Computed values

r2SCAN with HSE06's shift gives amorphous Nb58Bi42 oxide (remark: a learned potential made the glass) a calculated Tauc bandgap E_g of 3.81 eV and a refractive index at a wavelength of 633 nm of 2.284.